Compound & Space group & Case & Functional & Remark & Result \\
\hline
MoTe2 & - & two-dimensional crystal, in-plane strain: -0.5%, biaxial & r2SCAN & - & ionization potential 5.05 eV \\
orthorhombic Ag6AlBi & Pmm2, no. 25 & uniaxial strain ∥ [010]: +0.75% & r2SCAN & - & computed band gap Eg 0.00 eV \\
ScVMo2 & P2/m & +1.5% biaxial strain in the (010) plane & PET-MAD-S 1.6 (machine-learned potential) & without LO-TO splitting & highest-frequency Γ mode without LO–TO splitting 297 cm-1 \\
rhombohedral BiFeO3 & - & at a pressure of 3 GPa & HSE06 & - & computed band gap Eg 3.24 eV \\
orthorhombic ordered Ge0.25Si0.75 & Imm2, no. 44 & +1.5% biaxial strain parallel to (010) & PBE & - & energy relative to the unstrained structure 5.957 meV/atom; mean biaxial stress (tension positive) 2.922 GPa \\
CuAu-ordered In0.5Ga0.5Sb & - & uniaxial strain ∥ [100]: +1.2% & PBE & without LO-TO splitting & highest-frequency Γ mode without LO–TO splitting 199 cm-1 \\
tetragonal CaO6PbRu2 & I-42m, no. 121 & - & MACE-MPA-0 (machine-learned potential) & without LO-TO splitting & highest-frequency Γ mode without LO–TO splitting 581 cm-1 \\
orthorhombic FeMnNi & Fmm2, no. 42 & - & PBE & - & cell parameter a 3.496 Å; b-axis lattice constant 3.574 Å; length of lattice vector c 10.61 Å; theoretical density 8.489 g/cm³; average nearest-neighbor distance ⟨dNN⟩ 2.469 Å; shortest Fe–neighbor distance in the first coordination shell 2.454 Å \\